Computed values

Crystal  Symmetry  Case  Theory  Remark  Result
ordered Mg₀.₄Cd₀.₆Se₀.₄Te₀.₆  Imm2  neutral Te monovacancy (next to 4 Mg), supercell size: 30 atoms, reference: pure elements  GGA-PBEsol  -  defect formation energy 3.27 eV
Y-Nb-Ir compound Y₂NbIr₃  P6₃/mmc  -  HSEsol  -  density of states within about 0.4 eV of the Fermi level 0.521 states/eV per atom
La-Ni-Al compound LaNi₂Al₅  Immm  Ni-site Zn, 1 out of 8  DFT-LDA  doubtful: it includes the strain energy of another functional's geometry  substitution energy 1.31 eV
MgCd3Zn2S6  P31m  (10-10) surface, 12.0 Å film  r2SCAN+D4  -  surface energy 0.50 J/m2
Hf2PdCu  P4/mmm  -  r2SCAN meta-GGA  -  density of states within about 0.4 eV of the Fermi level 0.864 states/eV per atom
A15 Ta₃Au  Pm3̄n  Ta-site Re, 1 out of 24  GGA-PBEsol  -  density of states within about 0.4 eV of the Fermi level 1.065 states/eV per atom
double perovskite K₂LiAlH₆  -  Li-site Co, 1 out of 4  PBEsol+SOC  -  computed widest gap near the Fermi level 0.584 eV; computed gap between filled and empty levels 0.584 eV
ordered Mg₁.₅Cd₀.₅Sc₃Ag  I4mm  -  GGA-PBEsol  -  energy of formation -0.17 eV/atom
ordered SrPbSTe₀.₂₅Se₀.₇₅  R3m  -  MACE-MPA-0 (machine-learned potential)  -  energy of formation -1.28 eV/atom
Nb6Mo5Ru  Immm  -  HSE06 hybrid DFT  doubtful: it includes the strain energy of another functional's geometry  energy of formation -0.23 eV/atom
Sc-Co-Cu compound Sc₅Co₄Cu  P4/mmm  (1 0 1) slab, film thickness 12.0 Å  HSE06 hybrid DFT  -  work function 3.19 eV
potassium copper iridium hydride (K₂CuIrH₆)  P3̄m1  -  HSE06 hybrid DFT  -  energy of formation -0.38 eV/atom
Mg-Y-Au-Zn compound MgYAu₂Zn₂  P3̄m1  -  r2SCAN+D3(BJ)  -  density of states within about 0.2 eV of the Fermi level 0.426 states/eV per atom
V-Co-Os compound V₄Co₃Os  Im3̄m  -  GGA-PBEsol  -  density 9.719 g/cm³; mean distance to the nearest neighbour 2.511 Å; lattice constant a 5.799 Å; mean distance from Co to its 8 nearest neighbours 2.511 Å; mean distance from Os to its 8 nearest neighbours 2.511 Å
Al2SnTe  I-42d  -  GGA-PBEsol  -  elastic Debye temperature 252.2 K
hafnium niobium indium carbide (HfNbInC)  P3̄m1  neutral interstitial Nb, supercell size: 32 atoms  vdW-DF-cx  -  density of states within about 0.4 eV of the Fermi level 0.433 states/eV per atom
Cu-Sn compound Cu₃Sn  P6₃/mmc  Sn-site W, doped with 25% tungsten  optB86b-vdW  -  density of states within about 0.4 eV of the Fermi level 0.454 states/eV per atom
MgYPdAg  F-43m  (110) surface, 16.8 Å film  r2SCAN meta-GGA  -  mean distance to the nearest neighbour 2.851 Å; distance between the film's outermost nuclei 14.79 Å; shortest distance between two atoms 2.753 Å
(0 1 0) Rb₂CdSbH surface  P2₁/m  film thickness 9.4 Å  r2SCAN+SOC  doubtful: it includes the strain energy of another functional's geometry  surface energy 0.30 J/m2
yttrium cobalt germanide (YCoGe)  P4/nmm  neutral Ge monovacancy, supercell size: 24 atoms, reference: pure elements  GGA-PBEsol  -  defect formation energy 3.39 eV
La₆Ge₃I₅  P1̄  I-site Se (site 2 of 3), 1 out of 10  r2SCAN meta-GGA  -  density of states within about 0.4 eV of the Fermi level 0.196 states/eV per atom
(1 0 0) ordered AgCl₀.₅Br₀.₅ surface  Fmm2  film thickness 16.8 Å  AM05  -  ionization energy 6.03 eV
Pt-Ag compound Pt₂Ag₃  I4/mmm  (1 0 1) slab, film thickness 11.0 Å  r2SCAN+SOC  doubtful: it includes the strain energy of another functional's geometry  surface energy 1.31 J/m2
Cu₂Sb₂Se₅  C2/m  freestanding sheet, 1 ML  r2SCAN+D3(BJ)  -  cleavage energy 0.39 J/m2
ordered In₀.₁₂₅Ga₀.₃₇₅Al₀.₅Sb₀.₅As₀.₅  P1  -  PET-OMAD-S (machine-learned potential)  -  shear modulus (Hill average) 30.19 GPa; Young's modulus (Hill average) 76.65 GPa; highest zone-centre vibration of the computed cell 339.3 cm⁻¹; energy of mixing from InGa3Al4As8 and InGa3Al4Sb8 in the C2 structure 23.41 meV/atom; Poisson's ratio (Hill average) 0.269; Vickers hardness (empirical estimate) 4.559 GPa
TlCuMnSe2  I-4m2  neutral Se vacancy, 25-atom cell, from the pure elements  TM  not the ground state; doubtful: it includes the strain energy of another functional's geometry  defect formation energy 3.28 eV
potassium barium antimonide (KBaSb)  P6₃/mmc  (112̄0) slab, film thickness 11.9 Å  WC  -  ionization energy 2.46 eV
MnMo5Ru2C4N4  P-3m1  far pair  r2SCAN meta-GGA  doubtful: the cells may differ in a second way, such as a distortion that only some of them made, so their differences needn't come from the stated change  interaction energy of the pair (negative for attraction) 0.213 eV
beryllium zinc telluride (Be₂ZnTe₃)  Cc  (0 1 0) slab, film thickness 18.3 Å  HISS+SOC  doubtful: it includes the strain energy of another functional's geometry  surface energy 0.39 J/m2
Nb5B2P  Fmmm  -  HSE06 hybrid DFT  -  density of states within about 0.4 eV of the Fermi level 0.204 states/eV per atom
Nb-Cr-Fe-Ru compound Nb₂CrFeRu₂  C2/m  -  PET-OMat-S (machine-learned potential)  -  transverse speed of sound in a polycrystal 2.603 km/s; elastic Debye temperature 357.1 K
geikielite (MgTiO₃)  R3̄  Ti-site Ru, 1 out of 14  GGA-PBEsol  -  net spin moment of the cell 2 μB; largest spin moment on one atom 1.200 μB